According to r2SCAN meta-GGA, ScZn2 [P-3m1] has a ΔH_f of -0.33 eV per atom.
At the DFT (PBEsol) level, Na2HgBr4 [Cmmm] shows a ΔH_f of -1.21 eV per atom.
According to OFR2, MgIrNi2C [P4/mmm] (remark: doubtful: it includes the strain energy of another functional's geometry) has a ΔH_f of -0.15 eV per atom.
According to MS2, In4P2AsSb [P3m1] (remark: doubtful: it includes the strain energy of another functional's geometry) has a ΔH_f of -0.16 eV per atom.